RbScO2 (P63/mmc)
functional: r2SCAN meta-GGA
enthalpy of formation: -2.94 eV/atom

Cmcm ScGe(001) on P21 AsS2(100)
functional: r2SCAN+rVV10 with HSE06 band edges
remark: this method failed a lab check: a barrier's change between two metals on one substrate
Schottky barrier height for electrons: 0.929 eV
Schottky barrier height for holes: 1.12 eV

Ta2Si(112)/Al(111) stack
functional: r2SCAN+rVV10
ideal work of separation: 3.29 J/m^2
shortest distance across the interface: 2.51 Å
contact potential difference Φ(Ta2Si) − Φ(Al): -0.280 eV

ScO2 (scandium dioxide) (C2/m), partner: Ag(001), face: (0 0 1)
functional: r2SCAN meta-GGA
work of adhesion Wad on Ag(001) (r2SCAN): 0.41 J/m^2

1L-CaI2/1L-MoSeTe
functional: r2SCAN+rVV10
interlayer binding energy: 11.1 meV/Å²
interfacial distance: 3.94 Å
interfacial dipole step ΔV: -0.0605 eV

Rh(111) on a BiOCl(001) substrate
functional: r2SCAN+rVV10
remark: this method failed a lab check: a work of adhesion's change between two substrates
ideal work of separation: 0.640 J/m^2
work of adhesion (lesser of the work of separation and twice the metal surface energy): 0.638 J/m^2
contact angle (CA): 140 degrees

WSe2(0001)/Bi2O2Se(112) stack
functional: r2SCAN+rVV10
ideal work of separation: 0.391 J/m^2
shortest distance across the interface: 3.36 Å
interface dipole barrier: -0.0224 eV

Sc7Si2Te2 (Imm2)
functional: r2SCAN meta-GGA
B0: 77 GPa

ScN(100) covered by PdSi(111)
functional: r2SCAN+rVV10 with HSE06 band edges
remark: this method failed a lab check: a barrier's change between two metals on one substrate
Schottky barrier height for electrons: -0.101 eV
Schottky barrier height for holes: 1.02 eV

RuAl(110) on a LaAlO3(10−14) substrate
functional: r2SCAN+rVV10
remark: this method failed a lab check: a work of adhesion's change between two substrates
ideal work of separation: 1.68 J/m^2
work of adhesion (lesser of the work of separation and twice the metal surface energy): 1.68 J/m^2
contact angle (CA): 112 degrees

Pmn21 Cu2MgSiS4(010) on P21/c TaON(111)
functional: r2SCAN+rVV10
ideal work of separation: 0.804 J/m^2
shortest distance across the interface: 1.96 Å
interface dipole barrier: 0.0721 eV

Nb5Si3/Si(111) interface
functional: r2SCAN with HSE06 band edges
Schottky barrier height for electrons: 0.338 eV
Schottky barrier height for holes: 0.781 eV

NaMgF3(101)/Cu2ZnSnS4(001) heterojunction, lattice match 3
functional: r2SCAN+rVV10 with HSE06 band edges
VBO (NaMgF3 − Cu2ZnSnS4): -4.61 eV
CBO (NaMgF3 − Cu2ZnSnS4): 3.67 eV

TcFeAl (I4mm)
functional: r2SCAN meta-GGA
magnetization M: 0.00 μB/atom

Ag3Sn(001)/ZrN(100) stack
functional: r2SCAN+rVV10
ideal work of separation: 1.53 J/m^2
shortest distance across the interface: 2.82 Å
contact potential difference Φ(Ag3Sn) − Φ(ZrN): 2.26 eV

Os/CdSe(0001) interface
functional: r2SCAN with HSE06 band edges
remark: this method failed a lab check: a barrier's change between two contacts on one III–V crystal; this method failed a lab check: a barrier's change between two nitrides or other such compounds on Si or Ge
Schottky barrier height for electrons: -0.291 eV
Schottky barrier height for holes: 1.71 eV

Fd-3m Si(110) on Pbcn BiVO4(010)
functional: r2SCAN+rVV10
ideal work of separation: 1.68 J/m^2
shortest distance across the interface: 1.67 Å
interface dipole barrier: -0.120 eV

Pt(001) on an YF3(010) substrate
functional: r2SCAN+rVV10
film–substrate separation: 2.44 Å

R-3m Sr3V2O8(01-15) on P-4m2 AlGaAs2(100) [zincblende (110)], fit 2
functional: r2SCAN+rVV10 with HSE06 band edges
VBO (Sr3V2O8 − AlGaAs2): -3.83 eV
CBO (Sr3V2O8 − AlGaAs2): -0.346 eV

amorphous HfSiO4/Ti interface
functional: r2SCAN meta-GGA
remark: a learned potential made the glass; this method failed a lab check: effective work function on HfO₂
effective gate work function φm,eff: 3.92 eV

CoSi(111)/GaGeTe(0001) stack
functional: r2SCAN+rVV10
remark: this method failed a lab check: work of separation
ideal work of separation: 1.05 J/m^2

PtSSe on Mo0.75W0.25Te2
functional: HSE06 with r2SCAN's spin-orbit shift
calculated Eg(Mo0.75W0.25Te2): 1.33 eV
calculated Eg(PtSSe): 2.11 eV

R-3m CaCN2(01-12) on Fm-3m LiCl(100)
functional: r2SCAN+rVV10
ideal work of separation: 0.609 J/m^2
shortest distance across the interface: 2.14 Å
interface dipole barrier: -0.792 eV

Al(100)/BiCuS2(001) stack
functional: r2SCAN+rVV10
remark: this method failed a lab check: work of separation
ideal work of separation: 0.968 J/m^2